DFT-HSE06 gives neutral helium at an interstitial site in Ti6InBi [Pm-3, #200] (vs. pure elements, 32 atoms/cell) (remark: doubtful: it includes the strain energy of another functional's geometry) a defect formation enthalpy ΔH_f of 2.64 eV. DFT-PBEsol predicts that iridium substituting for silver in chalcopyrite silver thioaluminate (1-in-10 replacement) has a calculated largest energy gap near the Fermi level of 0.624 eV and a calculated HOMO-LUMO energy gap ΔE_HL of 0.624 eV. Experimentally, undoped AgAlS2 (chalcopyrite, I-42d) has a band gap of 3.13 eV. DFT-r2SCAN predicts that silver substituting for germanium in tungsten digermanide (WGe2) [I4/mmm, #139] (1-in-18 replacement) has an a of 3.323 Å, a c-axis length of 8.261 Å, an average nearest-neighbor distance at the 10-coordinate dopant site of 2.757 Å and a change in average atomic volume of 0.929 %. HSE12s predicts that the LaPdSi(11-20) surface [P63/mmc, #194] (8.4 Å thin film) has an electronic density of states near the Fermi level (within about 0.2 eV) of 0.806 states/eV per atom. r2SCAN+D3(BJ) predicts that bismuth substituting for phosphorus in orthorhombic tungsten monophosphide (1-in-16 replacement) has a ΔE_sub of 4.42 eV. B1WC gives neutral indium on the aluminum site (site 2 of 2) in InGa4Al3P8 [P-4m2, #115] (periodic cell with 32 atoms) a calculated largest energy gap near the Fermi level of 2.201 eV and a calculated HOMO-LUMO energy gap ΔE_HL of 2.201 eV. DFT-r2SCAN gives perovskite SrIrO3 a mean atomic volume of 12.3 Å^3/atom. DFT-HSE06 gives Sn substituting for Ge in GeF2 [P212121] (6.25% Sn) a calculated largest energy gap near the Fermi level of 5.090 eV and a calculated HOMO-LUMO energy gap ΔE_HL of 5.090 eV. DFT-HSE06 gives Ti2CrIr [P4/mmm] a calculated energy gap of 0.00 eV. EAM (force field) predicts that Ti6Mo2Al3Co [Cmmm, #65] has a G_VRH of 30.33 GPa, an E_Hill of 82.65 GPa, a maximum zone-centre phonon frequency ω_max of the modelled cell of 285.6 cm⁻¹, a formation energy referenced to the Cmmm phases of Ti3MoAl2 and Ti3MoCo2 of 1.219 meV atom⁻¹, a ν_VRH of 0.363 and a longitudinal acoustic velocity (polycrystalline average) of 5.268 km s⁻¹. DFT-HSE06 predicts that titanium substituting for aluminum in 3R-copper aluminum dioxide (1-in-16 replacement) (remark: doubtful: it includes the strain energy of another functional's geometry) has a ΔE_sub of 0.65 eV. DFT-PBEsol gives neutral zinc on the germanium site (site 1 of 3) in Sr2Zn3SnGe4 [P-4m2, #115] (vs. pure elements, 30 atoms/cell) (remark: doubtful) a defect formation enthalpy ΔH_f of 0.38 eV. DFT-r2SCAN predicts that a thin film exposing the (100) face of strontium tellurate (SrTeO4) (t ≈ 8 Å, outermost O atoms replaced with Se) has an electron affinity of 4.74 eV. DFT-HSE06 gives Ge substituting for Sn in Sn6SiO8 [F-43m] (4.17% Ge) an average nearest-neighbor distance at the 2-coordinate dopant site of 1.863 Å. HSEsol+SOC predicts that the AgVF6(1 0 0) surface [C2/m, #12] (3.9 Å thin film) has a calculated minimum vertical band gap of 2.239 eV. DFT-PBEsol gives ruthenium substituting for tin in LiNbO3-type zinc tin trioxide [R3c, #161] (1-in-8 replacement) a ΔE_sub of 3.12 eV.